Computed values

Compound; Case; Method; Remark; Result
α-cristobalite SiO2(101) with 4.9 OCH3 per nm²; etch step (*O)3Si(OCH3) + HF(g) + H2O(g) → (*O)3SiF + CH3OH(g) + H2O(g) (HF replacing OCH3, with H2O as the proton's relay), 1.63 nm² cell; rev-vdW-DF2//r2SCAN+rVV10; not checked against measurements; "coadsorption energy E_coads of both reactant molecules (negative = bound) -1.11 eV; overall reaction energy (isolated reactants to isolated products) -0.12 eV; reaction energy E_rxn (separated reactants to separated products, best of the sites sampled) -0.24 eV; E(adsorbed products) − E(separated reactants) -0.25 eV; ΔE_des for removal of both gas-phase products 0.13 eV"
Si0.5Ge0.5(100) with coadsorbed OH (on every dimer Si) and H (on every dimer Ge) in an alternating-side pattern along the row; etch step (*GeH)(*Si)2Si(OH) + HF(g) + HF(g) → (*GeH)(*Si)2SiF + HF(g) + H2O(g) (HF replacing OH, with a second HF as the proton's relay), silicon atom with starting bonds of 1.66 Å to oxygen, 2.35 and 2.36 Å to silicon and 2.47 Å to germanium, losing the 1.66 Å bond, 1.22 nm² simulation cell; HSE06-D3(BJ)//r2SCAN+rVV10 with a ωB97M-V cluster correction; "not checked against measurements; one random arrangement of the alloy"; "coadsorption energy E_coads of both reactant molecules (negative = bound) -1.31 eV; overall reaction energy (isolated reactants to isolated products) -0.39 eV; E(adsorbed products) − E(separated reactants) -1.16 eV; ΔE_des for removal of both gas-phase products 0.76 eV"
NH2/NH-terminated β-Si3N4(0001) (6.0 NH2/nm², 6.0 NH/nm²); "etch step (*N)2(*NH)SiF + HF(g) + H2O(g) → (*N)2SiF2···*NH2 + H2O(g) (HF adding across the Si-N back bond (to *NH), with H2O as the proton's relay; biaxially strained by -4%), A_cell = 1.38 nm²"; rev-vdW-DF2//r2SCAN+rVV10; not checked against measurements; coadsorption energy E_coads of both reactant molecules (negative = bound) -1.34 eV